First-principles data

With r2SCAN, we obtain for the Si_i defect in diamond cubic silicon (charge -1, C2v symmetry, local vibrational mode: the only one, mainly a stretch of Si-Si) a harmonic vibrational wavenumber of 538 1/cm, a harmonic vibrational frequency (64-site supercell, single k-point) of 552 1/cm and a harmonic wavenumber for ²⁸Si → ³⁰Si isotopic substitution at the Si atom of the defect of 535 1/cm.

With PBEsol, we obtain for the band of the antisymmetric deformation of CH3 bonded to C (2 modes per cell) at the reacting site after the step O-H* + Ru(EtCp)(dmpd) → O-Ru(EtCp)* + Hdmpd (dmpd = 2,4-dimethylpentadienyl) on (101) surface of α-cristobalite SiO2 with 4.9 Q³ silanols/nm² (simulation cell of 1.6 nm²) (remark: such values missed their lab check in r2SCAN+rVV10; the product may have lower forms) a mean harmonic wavenumber weighted by IR intensity of 1425 1/cm.